DFT results

silver aluminum telluride (AgAlTe2), slab model of the (010) surface, film thickness ~9 Å, {110}-oriented with respect to the parent cubic axes by PBEsol+D3(BJ) => ionization energy 4.82 eV
tin sesquioxide (Sn2O3) in C2/m, nanosheet, 1 layer thick by HSE06+D3(BJ) => me* 0.49 mₑ